When neutral interstitial oxygen in YGe2NbO8 in I-4 (24-atom host supercell) is calculated with HSE06@PBE, the calculated widest gap near the Fermi level is 4.711 eV and the calculated gap between filled and empty levels is 4.711 eV. When nitrogen on the oxygen site (site 3 of 4) in LiScBi2O7 in C2 (14.3% N-doped) is calculated with PBEsol0, the calculated widest gap near the Fermi level is 2.510 eV, the calculated gap between filled and empty levels is 1.909 eV, the net spin moment of the cell is 1 μB and the largest spin moment on one atom is 0.826 μB. When WMoP2Cl2 in P3m1 (with +2.25% equibiaxial strain applied parallel to (0001)) is calculated with HSE06, the calculated widest gap near the Fermi level is 0.971 eV and the calculated gap between filled and empty levels is 0.971 eV. We ran HSE06 on a neutral Sn vacancy (next to 3 S and 3 Se) in Sn3GeS4Se4 in P-3m1 (36-atom cell) and found that its calculated widest gap near the Fermi level is 0.947 eV and its calculated gap between filled and empty levels is 0.947 eV.